DFT results

PBEsol ΔSCF on r2SCAN+rVV10 geometries run on amorphous Si3N4 with 4.3 NH2 and 4.3 NH per nm², C atom (bonded to 3 H and N; C-N 1.46 Å) of intact adsorbed Hf(NMe2)4, coverage 0.86 per nm² (remark: not checked against measurements; one small patch, and a learned potential made the glass; the surface is metastable, as it has a lower form; a bond of the surface opens) finished: core-level C 1s binding-energy shift relative to C bonded to 3 H and N in gaseous Hf(NMe2)4, a mean over 8 such atoms = -1.71 eV
HSE06 on r2SCAN geometries run on amorphous In-Ga-Zn oxide (In:Ga:Zn = 1:1:2), Zn atom (bonded to 5 O; 3.57 Å from the defect) at interstitial H (charge -1; as H on metal; nearest metals Zn at 1.8 Å, Zn at 1.8 Å, Zn at 2.5 Å, Zn at 2.7 Å and In at 3.0 Å) (remark: such values missed their lab check; a learned potential made the glass; usually not the lowest form at this charge) finished: QCC C_Q for Zn-67 = -23.4 MHz